CaFeSbO5 (space group No. 15) was studied in r2SCAN+U and HSE06, where its strongest IR peak position equals 694 1/cm, its band strength A of the most intense IR absorption equals 1039 km/mol, its total IR intensity equals 6092 km/mol and its highest polar longitudinal optical phonon frequency equals 812 1/cm.

VO2 (space group P-1) was studied in r2SCAN+U and HSE06, where its strongest IR peak position equals 432 1/cm, its band strength A of the most intense IR absorption equals 687 km/mol, its total IR intensity equals 4807 km/mol and its highest polar longitudinal optical phonon frequency equals 936 1/cm.

Within r²SCAN, RhAsSe (space group P213) is found to have a strongest IR peak position of 274 1/cm, a band strength A of the most intense IR absorption of 405 km/mol, a total IR intensity of 686 km/mol and a highest polar longitudinal optical phonon frequency of 290 1/cm.

Within r²SCAN, Li4Zn(NH2)6 (space group No. 20) is found to have a strongest IR peak position of 412 1/cm, a band strength A of the most intense IR absorption of 675 km/mol, a total IR intensity of 5227 km/mol and a highest polar longitudinal optical phonon frequency of 3508 1/cm.